Calculated properties

Within DFT-LDA, 1T-tantalum disulphide (P-3m1) is found to have an E_form of -1.31 eV per atom. Experiment gives TaS2 (phase not stated) a formation enthalpy of -84.6 kcal/mol (298 K).
Sc2GeS (R-3m) was studied in PET-MAD-S 1.6 (machine-learned potential), where its elastic stiffness constant C44 equals 68.80 GPa, its ν_H equals 0.247, its longitudinal wave speed c_L in a polycrystal equals 5.925 km/s, its polycrystalline transverse sound velocity equals 3.436 km/s and its Debye characteristic temperature from elastic data equals 421.8 K.